Computed values

HSE06-D3(BJ)//r2SCAN+rVV10 predicts that the etch step (*Si)2(*SiH)SiH + HCl(g) → (*Si)(*SiH)SiHCl + *SiH (HCl breaking the Si-Si back bond; biaxially strained by +2%) on Si(100)(2×1) with two H atoms per dimer (one on each Si) (in-plane cell area of 1.23 nm²) (remark: not checked against measurements) has an adsorption energy before reaction (negative if bound) of -0.24 eV and a reaction energy (from the separated reactants to the product) of -0.29 eV.

HSE06-D3(BJ)//r2SCAN+rVV10 predicts that the reaction O-InMe2* + H → O-InMe(CH2)* + H2 (hydrogen abstraction by a radical; following O-H* + InMe3 → O-InMe2* + CH4; the grafted In is bonded to one O and one OH of the surface) on SiO2(101) (α-cristobalite, 4.9 single silanols/nm²) (simulation cell of area 1.63 nm²) (remark: not checked against measurements; no other adsorption site was searched) has an adsorption energy before reaction (negative if bound) of 0.02 eV.